Task: estimate the PET-OMAD-S (machine-learned potential) result for Au₃CsNI [P3m1, no. 156].
Answer: G_VRH 6.04 GPa, isotropic Young's modulus in the Voigt–Reuss–Hill (VRH) scheme 16.01 GPa, second-order elastic constant C11 42.02 GPa, second-order elastic constant C12 32.34 GPa, second-order elastic constant C13 6.24 GPa and second-order elastic constant C33 10.72 GPa

Q: What does MACE-MPA-0 (machine-learned potential) give for SnZrBa₂Se₆ [P4/mmm, no. 123]?
A: The G_VRH is 12.02 GPa, the isotropic Young's modulus in the Voigt–Reuss–Hill (VRH) scheme is 32.81 GPa, the second-order elastic constant C11 is 82.40 GPa, the second-order elastic constant C12 is 21.48 GPa, the second-order elastic constant C13 is 22.29 GPa and the second-order elastic constant C33 is 68.65 GPa.

Q: What does SevenNet-l3i5 (machine-learned potential) give for ordered NaTa₀.₅Nb₀.₅O₃ [R-3, no. 148]?
A: The G_VRH is 54.51 GPa, the isotropic Young's modulus in the Voigt–Reuss–Hill (VRH) scheme is 143.3 GPa, the second-order elastic constant C11 is 235.5 GPa, the second-order elastic constant C12 is 69.04 GPa, the second-order elastic constant C13 is 82.49 GPa and the second-order elastic constant C33 is 222.9 GPa.

Task: estimate the PET-OMat-S (machine-learned potential) result for Ru2CoAl3 [Pmmm].
Answer: G_VRH 103.9 GPa and isotropic Young's modulus in the Voigt–Reuss–Hill (VRH) scheme 262.9 GPa